When cubic HfO2 is calculated with PET-OMat-S (machine-learned potential), the bulk modulus is 247 GPa. Experimentally, HfO2 (PbCl2 type, Pnma) has a bulk modulus of 340 GPa. When AlCo4Fe2Ge (P4/nmm) is calculated with PET-OMat-S (machine-learned potential), the bulk modulus is 188 GPa. When Pb3Si2C (I-4m2) is calculated with SevenNet-l3i5 (machine-learned potential), the bulk modulus is 62 GPa. When GaAlNP (P3m1) is calculated with DFT-LDA, the bulk modulus is 112 GPa. We ran GGA-PBEsol on CLa3Tl (Pm-3m) and found that its bulk modulus is 61 GPa. When HfNTa (P4/nmm) is calculated with GGA-PBE, the bulk modulus is 207 GPa. We ran PET-OMat-S (machine-learned potential) on Ge2SiZr (P3m1) and found that its bulk modulus is 77 GPa. When ordered In0.5Ga0.5S (P4/mmm) is calculated with GGA-PBEsol, the bulk modulus is 70 GPa.